Simulation summary

beta-silicon nitride (P63/m), Sb_Si center, charge 0, spin 1/2, about Cs symmetry, nucleus: Sb with 4 N at 1.99 to 2.03 Å, part of the defect and with the most spin by HSE06 (remark: this charge is never the stable one) => e²qQ/h for ¹²¹Sb -116 MHz, η_Q 0.87, spin density integrated over the atom's Voronoi cell 0.323 electrons, N_s↑ − N_s↓ in the atom's PAW sphere 0.212 electrons, p contribution to the site's PAW-sphere spin magnetisation 0.049 electrons, d-projected spin magnetization within the atom's PAW sphere 0.025 electrons